{"compound": "zinc-blende gallium monoarsenide", "space_group": "F-43m", "system": "pair made of an oxygen-on-arsenic substitution and a silicon-on-arsenic substitution, charge -1, spin 1/2, about C1 symmetry, nucleus: As with 4 Ga at 2.44 to 2.47 Å, 2.47 Å from the atom with the most spin", "method": "PBEsol on HSE06 geometries", "remark": "this charge is never the stable one; the isotropic part lacks core polarization; in a test radical the isotropic part was over 25% off the all-electron value", "A_iso(⁷⁵As) [MHz]": 79.9, "⁷⁵As anisotropic hyperfine constant b (A∥ = a + 2b) [MHz]": 12.2}